ωB97M-V//ωB97X-D3(BJ) predicts that gaseous Ti(NMe2)2(OH)⁻ (singlet, anion of: bis(dimethylamido)(hydroxo)titanium) (remark: a ground state's spin is unsure; spin-contaminated) has a S–T gap E$_{triplet}$ − E$_{singlet}$ (without ZPVE) of 0.01 eV. PBE0-D3(BJ)//ωB97X-D3(BJ) gives gaseous W(CO)2(NO)⁻ (singlet, anion of: dicarbonyl(nitrosyl)tungsten) (remark: a ground state's spin is unsure) a S–T gap E$_{triplet}$ − E$_{singlet}$ (without ZPVE) of 0.05 eV. PBE0-D3(BJ)//ωB97X-D3(BJ) gives gaseous Nb(NtBu)(NEt2)2⁻ (singlet, anion of: (tert-butylimido)bis(diethylamido)niobium) a S–T gap E$_{triplet}$ − E$_{singlet}$ (without ZPVE) of 0.12 eV. B2GP-PLYP-D3(BJ)//ωB97X-D3(BJ) predicts that gaseous Mo(CO)(NO)⁻ (singlet, anion of: carbonyl(nitrosyl)molybdenum) (remark: the triplet is spin-contaminated, so the true gap may differ much) has a S–T gap E$_{triplet}$ − E$_{singlet}$ (without ZPVE) of 1.22 eV.